Simulation summary

Pb3ZrTi2O9 (space group Cmmm) by GGA-PBEsol (remark: without LO-TO splitting) → highest optical phonon frequency at Γ 797 cm-1
ZrPbS (space group P4/nmm), at 1.5 GPa by GGA-PBE → atomic volume 22.2 Å³/atom
Ta2Cl (space group C2/m) by r²SCAN → atomic volume 17.9 Å³/atom
hafnium niobium carbide (Hf3Nb2C5) (space group R-3m, No. 166) by r²SCAN → mean density of states in a window of roughly ±0.2 eV centred on EF 0.278 states/eV per atom